YGa2AlN4 in Pmm2, neutral Ga vacancy, 32-atom cell by LDA → net spin magnetic moment per cell 3 Bohr magnetons, maximum local spin moment 0.680 Bohr magnetons
Hf2Sn3S9Se in Cm, sheet, 2 layers by LDA → ionization energy 6.38 eV
HfPdNiAl in P6<sub>3</sub>mc, Cu-for-Ni substitution (CuNi), substituted fraction x = 1/8 by HISS → DOS within ~0.4 eV of E<sub>F</sub> 0.364 states/eV per atom
LaTaN2O in Pmc21 by LDA → theoretical widest DOS gap near the Fermi level E<sub>F</sub> 1.042 eV, theoretical HOMO-LUMO gap 1.042 eV [experiment: LaTaN2O (perovskite): optical gap 2.0 eV (powder, from absorption onset wavelength, diffuse reflectance)]
aluminium in P4<sub>1</sub>32, substitutional Zn impurity (ZnAl) (site 1 of 2), substituted fraction x = 1/40 by r2SCAN → substitutional energy 0.12 eV
Ga<sub>8</sub>AsSb<sub>7</sub> in P2, neutral antisite As on the Ga sublattice (AsGa) (site 2 of 4), 32-atom supercell, elemental reference states by HSE06 (remark: doubtful: it includes the strain energy of another functional's geometry) → formation enthalpy 1.91 eV
Sr6Se2Te3S in Cm by r2SCAN → cell volume per atom 33.6 A^3/atom
NaCaLaF<sub>6</sub> in P3, Y-for-La substitution (YLa), substituted fraction x = 1/6 by SevenNet-0 (machine-learned potential) → substitutional energy 0.14 eV